Calculated properties

According to RPBE ΔSCF on r2SCAN+rVV10 geometries, a surface Ru atom (bonded to H, 6 Al and 4 Ru, and to Si of the adsorbate; 0.1 Å above the adsorbate-free surface's top heavy atom) beside reacted SiHCl3 (split into Cl2Si (on Ru), H (on Ru) and Cl (on Al and Ru)) on clean (110)-oriented RuAl surface (at a coverage of 1.00/nm²) (remark: its lab check passed, but had no case like this; its calibration, in a metal, may not carry over; other products may be lower) has an EB(Ru 3d5/2) (EF = 0, calibrated to one experimental line) of 278.98 eV.
At the r2SCAN ΔSCF on r2SCAN+rVV10 geometries level, a surface Ru atom (bonded to O and 9 Ru, and to 2 O of the adsorbate; 1.0 Å below the adsorbate-free surface's top heavy atom) beside reacted RuO4 (split into O2Ru (on Ru) and 2 × O (on Ru)) on Ru(0001) surface with a 1/4 ML p(2×2) oxygen adlayer in hcp hollow sites (at a coverage of 0.99/nm²) (remark: its lab check passed, but had no case like this; other products may be lower) shows an EB(Ru 3d5/2) (EF = 0, calibrated to one experimental line) of 280.59 eV, a ruthenium 3d5/2 core-electron binding energy shift (ΔCEBE) from the same level in the substrate of 0.59 eV, an initial-state contribution to the substrate-referenced ruthenium 3d5/2 binding-energy shift of 0.69 eV and a ΔBE_final(Ru 3d5/2) vs. substrate peak of -0.10 eV.